Calculated properties

## Mn₃Ni₁₂Sn (P4/mmm, no. 123)
r2SCAN results
⟨V_Bader⟩(Mn): 10.1 Å3
⟨V_Bader⟩(Ni): 11.7 Å3
⟨V_Bader⟩(Sn): 14.5 Å3

## ZrCu₂Zn (Fm-3m, no. 225)
r2SCAN results
⟨V_Bader⟩(Zr): 13.7 Å3
⟨V_Bader⟩(Cu): 15.2 Å3
⟨V_Bader⟩(Zn): 14.3 Å3